Computed values

We ran r²SCAN+rVV10 on single Ru atom on suspended 1H-MoS<sub>2</sub> monolayer with a nearest opposite-face pair of S vacancies at 6% biaxial tension (adsorbed state, 79-atom supercell of the sheet) (remark: the spin state depends on the k-mesh) and found that its energy of the highest occupied state referenced to the atom-side vacuum level is -5.78 eV and its lowest unoccupied level relative to vacuum on the atom side is -5.68 eV. We ran HSE06+rVV10 on r²SCAN+rVV10 geometries on single Cr atom on freestanding 1T-HfS<sub>2</sub> monolayer with two S vacancies at nearest sites on opposite faces (adsorbed state, 46-atom supercell of the sheet) and found that its energy of the highest occupied state referenced to the atom-side vacuum level is -4.88 eV and its lowest unoccupied level relative to vacuum on the atom side is -4.59 eV.